Calculated properties

Crystal  Symmetry  System  Theory  Remark  Result
ordered ZrSe₁.₅Te₀.₅  Cm  biaxial ε_∥ = -1%, (100) plane  LDA  -  strain energy per atom 1.977 meV atom⁻¹; mean biaxial stress (tension positive) -1.205 GPa
ordered ZnS₀.₅Se₀.₅  P3m1  biaxial ε_∥ = +1.5%, (0001) plane  LDA  -  calculated band gap E_g 1.48 eV
Cl6 Cu1 Ga1 K2  Fm-3m  -  LDA  -  calculated band gap E_g 0.00 eV
Ge1 O6 Si2  C222  biaxial ε_∥ = -1%, (010) plane  PBE+D3(BJ)  -  electron effective mass m* 0.55 mₑ
Ta2NbVO10  Pmm2  -  PBEsol  -  E_form -2.61 eV atom⁻¹
Ba1 F3 Li1  Pm-3m  -  optB88-vdW  without LO-TO splitting  maximum zone-center phonon frequency (no LO-TO splitting) 370 1/cm
Br1 Mn2 P1  Cm  using the Mn₂PCl cell parameters  PBE  -  magnetic moment per atom 0.00 μB per atom
Fe1 Mn2 Pt1  Pmmm  -  PET-OMat-S (machine-learned potential)  not the ground state  Voigt–Reuss–Hill shear modulus 131.1 GPa; polycrystalline Young's modulus (Hill) 312.5 GPa; VRH Poisson's ratio 0.192; longitudinal wave velocity of the polycrystalline aggregate 5.229 km s⁻¹; polycrystalline transverse sound velocity 3.230 km s⁻¹; Debye temperature derived from elastic moduli 464.4 K